First-principles data

SOGGA11 predicts that Hg2 Se1 Te2 Zn1 (Imm2) (under uniaxial strain of -1.2% in the [100] direction) has an energy relative to the unstrained structure of 0.788 meV per atom and a uniaxial stress (+ tensile, − compressive) of -0.549 GPa.

PBEsol gives Mg1 O2 Zn1 (Cmmm) ((001) biaxial strain, ε = -0.75%) an energy relative to the unstrained structure of 0.507 meV per atom and a mean in-plane normal stress in the tension-positive convention of -0.931 GPa.

r2SCAN+D3(BJ) gives Br2 F1 La1 (P63/mmc) (under uniaxial strain of -0.75% in the [11-20] direction) an energy relative to the unstrained structure of 0.356 meV per atom and a uniaxial stress (+ tensile, − compressive) of -0.566 GPa.

PET-OMAD-S (machine-learned potential) gives Br1 Cl2 F4 I1 K4 (Amm2) ((001) biaxial strain, ε = -1.5%) an energy relative to the unstrained structure of 1.088 meV per atom and a mean in-plane normal stress in the tension-positive convention of -0.514 GPa.

vdW-DF-cx predicts that Mo1 Se1 Te1 (R3m) ((0001) biaxial strain, ε = -1.5%) has an energy relative to the unstrained structure of 6.033 meV per atom and a mean in-plane normal stress in the tension-positive convention of -2.917 GPa.

r2SCAN+D3(BJ) predicts that In3GaSe4 (R3m) (+1.6% uniaxial strain along [11-20]) has an energy relative to the unstrained structure of 1.421 meV per atom and a uniaxial stress (+ tensile, − compressive) of 1.000 GPa.

PET-OMat-S (machine-learned potential) gives Nb1 Pd2 (Immm) (-3% (100) biaxial strain, out-of-plane dimension fixed) an energy relative to the unstrained structure of 41.54 meV per atom and a mean in-plane normal stress in the tension-positive convention of -15.28 GPa.

PBEsol gives Ag2ScBO4 (I-4) (+2.4% shear strain between [100] and [001]) an energy relative to the unstrained structure of 0.127 meV per atom and a shear component of the stress tensor of 0.199 GPa.